Computed values

Q: What does r2SCAN+rVV10 give for a freestanding ZrO2 membrane with (-111) faces and 5 cation layers, derived from the monoclinic P21/c polymorph (adsorbate: O as peroxide, atoms added per face per cell: 4, cell area: 44 Å²) (remark: not checked against measurements)?
A: The effective coordination number (ECoN) of cation layer 1, counted from the surface (average of the two surfaces) is 7.5, the effective coordination number (ECoN) of cation layer 2, counted from the surface (average of the two surfaces) is 6.8 and the effective coordination number (ECoN) of cation layer 3, counted from the surface (average of the two surfaces) is 6.8.

Q: What does r2SCAN+rVV10 give for an isolated slab with 2 metal-atom layers built from bulk antipolar Pbca HfO2 in the (001) orientation (indexing cell: 10.0 × 5.2 × 5.0 Å, adsorbates: none) (remark: not checked against measurements; the film left that phase as it relaxed, and what it became depends on the search)?
A: The effective coordination number (ECoN) of cation layer 1, counted from the surface (average of the two surfaces) is 4.7.

Q: What does r2SCAN+rVV10 give for a T-phase (P42/nmc) Hf0.5Zr0.5O2 (101) film with 5 layers of metal ions and vacuum on both sides (indexed using lattice parameters 3.6, 3.6 and 5.2 Å, alternating planes of hafnium and zirconium, uptake of 5 H2O per 45 Å² cell on each face) (remark: not checked against measurements; some molecules are loosely bound and turn easily; sensitive to the arrangement of H)?
A: The effective coordination number (ECoN) of cation layer 1 from the higher-vacuum-level surface is 6.1, the effective coordination number (ECoN) of cation layer 2 from the higher-vacuum-level surface is 6.3, the effective coordination number (ECoN) of cation layer 3 from the higher-vacuum-level surface is 6.5, the effective coordination number (ECoN) of cation layer 4 from the higher-vacuum-level surface is 6.5 and the effective coordination number (ECoN) of cation layer 5 from the higher-vacuum-level surface is 6.1.